Calculated properties

At the r2SCAN level, Hf2Fe (Fd-3m) shows a mean portion of the total spin magnetic moment assigned to each Fe atom of 1.27 Bohr magnetons.